DFT results

Mg2ZrRh (space group C2/m), neutral Rh vacancy, 32-atom cell, from the pure elements
functional: SCAN+rVV10
remark: doubtful: it includes the strain energy of another functional's geometry
defect formation enthalpy ΔH_f: 2.45 eV

Fr2NaAsBr6 (space group Fm-3m), (110) surface, 7.8 Å film
functional: HSE
calculated minimum direct band gap: 3.955 eV

La2RhSi3 (space group P6/mmm), Ga substituting for Si, 1 in 12
functional: HSE
substitutional energy: 0.51 eV

Cs2RbK2CuSb2 (space group R-3m), Sr substituting for Rb, 1 in 4
functional: DD-RSH-CAM
calculated width of the largest electronic gap close to E_F: 0.756 eV
calculated gap between the highest occupied and lowest unoccupied levels: 0.570 eV
total spin magnetic moment of the cell: 1 Bohr magnetons
largest on-site spin moment: 0.042 Bohr magnetons

MgNd2TiO6 (space group P21/c)
functional: SevenNet-0+D3(BJ) (machine-learned potential)
Voigt–Reuss–Hill shear modulus: 77.62 GPa
E_VRH: 199.8 GPa
Poisson's ratio from the Hill-averaged bulk and shear moduli: 0.287
v_L (polycrystal): 6.396 km s⁻¹
transverse sound velocity v_t of the polycrystalline aggregate: 3.497 km s⁻¹
Debye temperature from elastic constants: 507.9 K

Ag2GeSiTe4 (space group Fmm2), Sn substituting for Si, 16.7% Sn
functional: GGA-PBEsol
average DOS within approximately ±0.4 eV of the Fermi level: 0.174 states/eV per atom

Cd4SiSe6 (space group Cc), Te_Se (site 2 of 6), site fraction 1/24
functional: LDA
calculated width of the largest electronic gap close to E_F: 0.521 eV
calculated gap between the highest occupied and lowest unoccupied levels: 0.521 eV
experiment: undoped Cd4SiSe6 (Cc): band gap 1.74 eV (single crystal, direct, photocurrent quantum yield spectra)

PtPdAs4 (space group P2_1/c)
functional: optB88-vdW
remark: doubtful: it includes the strain energy of another functional's geometry
ΔE_f: -0.28 eV/atom

Co3RuLa2 (space group P6_3/mmc), Ir_Ru, site fraction 1/6
functional: HSE
substitutional energy: -0.95 eV

Ti2RuAl3 (space group P63/mmc), neutral Al vacancy, 36-atom cell, from the pure elements
functional: PET-OMAD-S (machine-learned potential)
defect formation enthalpy ΔH_f: 2.40 eV

Nb2Sn3S6Se4 (space group Cm), sheet, 1 layer
functional: LDA
remark: doubtful
VBM depth below vacuum: 5.71 eV

SnZrSe4 (space group P2_1/m)
functional: PET-OMAD-S+D3(BJ) (machine-learned potential)
bulk modulus B: 43 GPa